First-principles data

A vacancy on the Zn sublattice in pyroxene CaZnGe<sub>2</sub>O<sub>6</sub> (in the growth that favours it most) was studied in r2SCAN with HSE06 band edges, where its defect formation energy E^f for a mid-gap Fermi level equals 3.37 eV.

Al on the As site in wurtzite aluminum arsenide (P6<sub>3</sub>mc, No. 186) was studied in r2SCAN with HSE06 band edges, where its 300 K emission peak width (FWHM) for capture of a CBM electron by the 0 charge state equals 0.28 eV.

Within r2SCAN with HSE06 band edges, a vacancy on the In sublattice in orthorhombic indium vanadate is found to have a (0/-1) level relative to the valence band maximum of 1.37 eV, a (0/-1) level's depth below the conduction band minimum of 3.34 eV, a (-2/-3) level relative to the valence band maximum of 2.00 eV and a (-2/-3) level's depth below the conduction band minimum of 2.71 eV.

Within r2SCAN with HSE06 band edges, Zr on the Lu site in SrLuCuS<sub>3</sub> (Cmcm, No. 63) (remark: further charges may be stable) is found to have a zero-phonon transition energy for hole capture by the q = 0 defect of 1.64 eV, a relaxation energy for hole capture in charge state 0 of 0.37 eV, a ⟨ħω⟩ (h⁺ capture, initial q = 0) of 29 meV, a lower bound on the electron–phonon coupling strength (Huang–Rhys S) for hole capture at defect charge 0 of 12.9, a classical barrier for nonradiative hole capture in charge state 0 of 1.08 eV and a photoluminescence peak energy for radiative recombination of a valence-band hole with the defect in charge state 0 of 1.27 eV.

The (100) surface of BaNiF4 (Cmc21) (ending in half a plane of BaNiF4 over BaNiF4, from the bulk band edges) was studied in r2SCAN+U, where its ionization potential (IP) equals 6.11 eV.

Within r²SCAN, a dilute Si solute in AgAu2 (Immm) (remark: it replaces Au; with a chemical potential of -0.04 eV for the replaced atom) is found to have an enthalpy of solution from the pure element of 0.95 eV.

Within r²SCAN, an isolated Rh impurity in fcc iridium (Fm-3m, No. 225) (remark: it replaces Ir) is found to have an enthalpy of solution from the pure element of -0.09 eV, an enthalpy of dissolution per solute atom at saturation of 0.02 eV, a volume change of -0.5 Å³ per solute atom and a maximum binding energy between the solute and a neighbouring vacancy of -0.04 eV.

orthorhombic indium tungstate was studied in r²SCAN, where its energy above the convex hull equals 9 meV per atom, its cohesive energy (E<sub>coh</sub>) equals 5.86 eV atom⁻¹, its volumetric mass density equals 5.07 g/cm3 and its E<sub>form</sub> (SOC) equals -2.159 eV atom⁻¹.